At the rMS-RPBEl level, YLuH<sub>4</sub> (#123) (1 + 1 superlattice) shows a formation energy of -0.6 eV/atom. According to HSE06, PdZn3 (P63/mmc) has a formation energy of -0.4 eV/atom. At the AM05 level, TaNbCN (#51) (remark: doubtful: it includes the strain energy of another functional's geometry) shows a formation energy of -0.9 eV/atom. According to PET-OMAD-S (machine-learned potential), In<sub>4</sub>NSbAs<sub>2</sub> (#6) has a formation energy of 0.0 eV/atom. According to MS2, Hf<sub>3</sub>Sn (#223) (remark: doubtful: it includes the strain energy of another functional's geometry) has a formation energy of -0.3 eV/atom. At the SCAN level, Ag<sub>2</sub>HgSiS<sub>2</sub>Se<sub>2</sub> (#5) (remark: doubtful: it includes the strain energy of another functional's geometry) shows a formation energy of -0.3 eV/atom. According to HSE06, KNaAl<sub>2</sub>Si<sub>2</sub> (#99) (remark: doubtful: it includes the strain energy of another functional's geometry) has a formation energy of -0.1 eV/atom. At the r²SCAN level, MgTaN<sub>2</sub> (#166) shows a formation energy of -1.3 eV/atom.